Simulation summary

vdW-DF3-opt1 run on orthorhombic CuHgSeBr in Pmma, #51, In dopant on a Hg site (site 2 of 2), 1 in 8 (remark: doubtful: it includes the strain energy of another functional's geometry) finished: substitution energy = 0.1 eV
optB88-vdW run on ScPt6Al in P4/mmm, neutral B interstitial, 32-atom cell, from the pure elements (remark: doubtful: it includes the strain energy of another functional's geometry) finished: formation energy = 0.3 eV
PBEsol+DMFT run on monoclinic intermetallic Mn3Fe6CoNi5 in Cm, #8 finished: largest lasting moment of a d shell in the paramagnet = 0.865 μB, largest instantaneous moment of a d shell = 2.130 μB, mass enhancement of the quasiparticles = 2.052
vdW-DF-cx run on IrRhCuSi in F-43m, Pd substituting for Cu, 1 in 8 (remark: doubtful: it includes the strain energy of another functional's geometry) finished: substitution energy = 1.0 eV
PBEsol run on tetragonal rhodium gallium oxide (RhGaO4) in I4_1md, #109 finished: lowest optical phonon at the zone centre (negative if imaginary) = 125.7 cm⁻¹
r2SCAN+rVV10 run on orthorhombic intermetallic RhCo3Ni2Al6 in Fmmm, #69, Ag dopant on a Ni site, 1 in 4 finished: density of states within about 0.4 eV of the Fermi level = 0.284 states/eV per atom, spin polarisation near the Fermi level = 21.47 %, net spin moment of the cell = 6.401 μB, largest spin moment on one atom = 1.200 μB
r²SCAN run on hexagonal intermetallic KPbBi in P6_3mc, #186, (10-10) surface plane, 12.0 Å film finished: mean distance to the nearest neighbour = 3.223 Å, distance between the film's outermost nuclei = 11.39 Å, shortest distance between two atoms = 2.994 Å
r²SCAN run on USbBi in P4/nmm, Pb substituting for Sb, 1 in 8 finished: density of states within about 0.4 eV of the Fermi level = 0.950 states/eV per atom, net spin moment of the cell = 0.037 μB, largest spin moment on one atom = 2.315 μB